DFT results

Q: What does PET-MAD-S 1.6 (machine-learned potential) give for a neutral Ga vacancy (10-fold site) in Mg6Ga5N (space group R-3c) (24-atom cell, from the pure elements)?
A: The formation energy is 0.77 eV.

Q: What does DFT-HSE06 give for a neutral Si interstitial in Ge5Si3 (space group Amm2) (48-atom cell, Ge-rich) (remark: doubtful: it includes the strain energy of another functional's geometry)?
A: The formation energy is 4.17 eV.